Computed values

olivine LiMnPO₄ by r²SCAN+U => formation enthalpy -2.53 eV per atom
Mg₃Zn₁₂SnS₁₆ (I4̄3m, cubic), no spin by r²SCAN => formation enthalpy -1.02 eV per atom
stannite-type Cu₂HgGeS₄ by r²SCAN+rVV10 => formation enthalpy -0.39 eV per atom
Ti₂SbTe₂ (R3̄m, rhombohedral) by r²SCAN+D4 => formation enthalpy -0.68 eV per atom
(H₃O)₄HfIrF₁₂ (P1̄, triclinic) by r²SCAN+rVV10 => formation enthalpy -1.87 eV per atom
Ba₄Ta₂O₉ (P6̄2m, hexagonal) by HSE => formation enthalpy -3.03 eV per atom
Ba₂Ni₅Ge₄ (C2/m, monoclinic) by r²SCAN => formation enthalpy -0.47 eV per atom
Mg₄ZnSe₅ (R3m, rhombohedral) by HSE => formation enthalpy -1.30 eV per atom
chalcopyrite AuInSe₂ by r²SCAN+rVV10 => formation enthalpy -0.34 eV per atom
MgRh₃₁ (Pm3̄m, cubic) by r²SCAN => formation enthalpy -0.03 eV per atom
Ca₈Y₇Bi₈RhSe₃₂ (C2/m, monoclinic) by HSEsol => formation enthalpy -1.43 eV per atom
C₆H₆ON₂S₂ (P2₁/c, monoclinic) by r²SCAN+rVV10 => formation enthalpy -0.15 eV per atom